Simulation summary

compound, system, method, remark, result
sublimation 1/2 Zn2(C7H16NO)2(Et)2(s) → ZnC9H21NO(g) (C7H16NO has SMILES CN(C)CCC(C)(C)[O-]), "molecular crystal, space group P21/c, 2 formula units per primitive cell", rev-vdW-DF2, "this method missed its lab check on differences between like compounds; probably too high, as the crystal has no thermal expansion or disorder", entropy of sublimation at 298 K and 1 bar 236 J/(mol K)
the reaction PF* → F* + P* on Si-terminated hexagonal MoSi2(10-11), -, optB88-vdW//rev-vdW-DF2, the same calculation in rev-vdW-DF2 missed its lab check, energy barrier for the surface reaction from the adsorbed initial state 0.32 eV
dissociation of adsorbed CH3Cl into CH3* and Cl* on Si-terminated C54 TiSi2(111), -, harmonic transition-state theory on optB88-vdW//rev-vdW-DF2, the same calculation in rev-vdW-DF2 missed its lab check on barriers, "200 °C forward rate constant, log10(k/s⁻¹) 4.2; 300 °C forward rate constant, log10(k/s⁻¹) 5.7; 400 °C forward rate constant, log10(k/s⁻¹) 6.8; log10 of the site-normalized backward rate constant in s⁻¹ at unit coverages, 300 °C -4.7; log10 of the reaction probability per incident gas molecule at 300 °C -6.8"
low-density a-InGaZnO4 (ρ = 5.24 g/cm³), "interstitial H (charge 0; as H on metal; nearest metals Zn at 1.7 Å, Zn at 2.3 Å, Zn at 2.9 Å, Ga at 3.1 Å and In at 3.4 Å)", LAK on r2SCAN geometries, not checked against measurements; a learned potential made the glass; this form is never the stable one in HSE06, "overall ESR hyperfine broadening from In, Ga and H nuclei (standard deviation σ) 19.3 mT; second-moment width √M2 of the full In, Ga and H ESR hyperfine envelope omitting the nucleus with the largest share of M2 4.9 mT; unpaired-spin participation ratio relative to the cell size (about 170 atoms) 0.031"
"gas-phase electron–ZrH3Cl collision process yielding the ZrH2Cl⁺ fragment ion, a neutral H atom and 2 free electrons", -, CCSD(T)//ωB97X-D3(BJ), not checked against measurements, reaction threshold energy from thermochemistry at 0 K 10.54 eV
clean (0001) facet of α-phase Al2O3, "ordered monolayer of the sulfonic acid C6H6O3S (R-SO3H → RSO3* + H*, R = phenyl, H* on a surface anion), 2.56 molecules per nm², 1 per cell", optB88-vdW on rev-vdW-DF2 geometries, not checked against measurements, "per-molecule reaction energy ΔEr (from the uncoated surface and gaseous reactant, ΔEr < 0 favorable) -3.51 eV"
amorphous oxide of Ga and Zn in the atomic ratio 2:1, "Zn atom (bonded to 4 O at 1.90 to 2.08 Å), defect-free, quenched sample 1", HSE06 on r2SCAN geometries, such values missed their lab check; a learned potential made the glass, ⁶⁷Zn NQCC (C_Q) -16.4 MHz
[Al(C5H7O2)(H2O)4]²⁺ in aqueous solution, "octahedral, singlet, ligand bound by 2 carbonyl O; ligand, in any protonation state: acetylacetonate", B3LYP-D4/C-PCM with 12 explicit outer waters, -, mean bond length from Al to the ligand's carbonyl O 1.888 Å; mean Al–O(water) bond distance 1.906 Å; total number of HBs donated to the outer solvating waters 8; number of hydrogen bonds accepted from outer-sphere water molecules 2
amorphous indium gallium zinc oxide with an atomic ratio of In:Ga:Zn = 3:1:1, "O atom (bonded to 2 In, 1 Ga and 1 Zn; 3.67 Å from the defect) at interstitial H (charge -1; as a hydroxyl; nearest metals In at 2.5 Å, Zn at 2.7 Å, In at 2.7 Å, In at 2.8 Å and Zn at 3.1 Å)", DFT-r2SCAN, "such values missed their lab check; a learned potential made the glass; it may ionize in a larger cell; metals trap two of the electrons, and in HSE06 such forms are almost never as stable as charge +1", C_Q(¹⁷O) 1.89 MHz; asymmetry parameter η of the electric field gradient tensor 0.80
Cr on Mo's site beside a vacancy of Se in free-standing monolayer 2H-MoSe2, -, rev-vdW-DF2, its spin or shape changed in this method; such values missed their lab check, trap level Et − Ev (-1/-2) 2.20 eV; trap depth Ec − Et (-1/-2) -0.71 eV; (-1/-2) transition level referenced to vacuum -3.33 eV
hydroxylated m-ZrO2(-111) slab carrying 4.5 bridging OH per nm², "reaction RuCpEt(CO)2 → Ru(C5H5)Et(CO)* + CO (RuCpEt(CO)2 = dicarbonyl(cyclopentadienyl)(ethyl)ruthenium), 1.33 nm² cell", HSE06-D3(BJ)//r2SCAN+rVV10, r2SCAN+rVV10 missed its lab check on barriers, "activation barrier from the adsorbed state 2.00 eV; transition-state level, with the zero of energy at the separated reactants 0.95 eV"
SiMe3(NMe2) adsorbed on bare bixbyite Y2O3(111), "coverage 0.52 per nm², intact", r2SCAN+rVV10, -, surface distortion energy 0.09 eV; deformation energy of the adsorbate 0.13 eV; interaction energy of the deformed adsorbate and surface -1.58 eV; Ec^nl contribution to E_ads -0.53 eV